amorphous phase of In-Ga-Zn-O with 1:1:2 cation stoichiometry, Ga atom (with a share of the trapped electrons; neighbours O at 1.83, 1.92 and 1.92 Å; nearest metal Zn at 2.57 Å; 4.31 Å from the defect) at interstitial H (charge -1; as a hydroxyl; nearest metals Zn at 2.4 Å, Zn at 2.5 Å, In at 2.7 Å, Zn at 2.8 Å and Zn at 3.3 Å); DFT-r2SCAN (remark: not checked against measurements; a learned potential made the glass; metals trap two of the electrons, and in HSE06 such forms are almost never as stable as charge +1; includes a lasting rearrangement of the glass; without the cell's charged background, about 0.2 eV higher per unit of positive charge; with the core hole its sign may differ); ΔE_B(Ga 1s, initial state) with respect to the pristine-film Ga average 0.04 eV; defect-induced initial-state shift in the Ga 1s binding energy of the same atom 0.12 eV